Calculated properties

Formula	Space group	Functional	Thermodynamic critical field at 0 K [mT]
Li2IrSn	F-43m	derived from r2SCAN and from Eliashberg theory (on PBEsol's linear response)	0